Computed values

Crystal; Space group; System; Functional; Remark; Result; measured
Ba5Bi2P; P-1; C substituting for P, 1 in 4; BEEF-vdW; doubtful: it includes the strain energy of another functional's geometry; substitution energy E_sub 4.2 eV; -
VAl12; Im-3; (001) surface, 3.8 Å film; r2SCAN meta-GGA; -; workfunction 4.1 eV; -
tetragonal AuAg2S2; I4/mmm; (101) surface plane, thickness t = 7.2 Å; SCAN+rVV10; -; calculated energy band gap 0.0 eV; -
trigonal Ta4V2C3; P3m1; -; r2SCAN-L; -; DOS near E_F (about ±0.4 eV) 0.394 states/eV per atom; -
Fe2CoNi5; Pbam; neutral Co-on-Ni antisite (site 3 of 3), 32-atom cell, from the pure elements; DFT (PBEsol); -; E_form 0.1 eV; -
monoclinic Mg2TaN3; C2/m; (010) surface plane, thickness t = 13.9 Å; HSE06 hybrid DFT; -; calculated smallest direct gap 1.168 eV; -
tetragonal BaMg2AuAg; I4mm; (100) surface plane, thickness t = 4.5 Å; HSE06 hybrid DFT; doubtful; DOS near E_F (about ±0.2 eV) 0.427 states/eV per atom; -
B-vanadium pentoxide; C2/c; Rh_{V} defect, sublattice concentration 1/8; HSE06 hybrid DFT; doubtful: it includes the strain energy of another functional's geometry; substitution energy E_sub 7.1 eV; -
rhombohedral Hf3Zr2CN4; R3m; neutral v_{Hf} defect (site 3 of 3), 30-atom supercell, referenced to the pure elements; PET-OMAD-S (machine-learned potential); -; E_form 3.4 eV; -
triclinic KCu2BiCl6; P-1; neutral v_{Cu} defect, 30-atom host supercell; HSE06 hybrid DFT; -; "calculated widest DOS gap near the Fermi level E_F 3.115 eV; calculated HOMO-LUMO energy gap ΔE_HL 0.074 eV; cell spin magnetic moment 1 μB; largest local magnetic moment (spin contribution) 0.321 μB"; -
Cr; Pm-3n; (111) surface, 5.5 Å film; SevenNet-l3i5 (machine-learned potential); -; specific surface energy 3.6 J/m²; Cr (Im-3m): mean surface energy = 2.3 J/m² (at the melting point)
Ca5Ag; C2/m; -; r2SCAN meta-GGA; -; "cell parameter a 13.24 Å; b-axis lattice constant 3.832 Å; length of lattice vector c 9.517 Å"; -